DFT results

We ran r2SCAN+rVV10 on YNbPd2Se5 [Pmm2] and found that its maximum on-site magnetic moment is 0.53 μ_B, its saturation magnetisation μ_0M_s is 0.00 T, its magnitude of the spin polarization at the Fermi level is 0.00 % and its energy by which FM order is favored over the best competing order is -16 meV per magnetic atom.
We ran r2SCAN+U on CsAgFeCrV$_{2}$O$_{9}$ [P2$_{1}$/m] (remark: the magnetic order is undecided) and found that its maximum on-site magnetic moment is 3.94 μ_B, its saturation magnetisation μ_0M_s is 0.10 T and its energy by which FM order is favored over the best competing order is -9 meV per magnetic atom.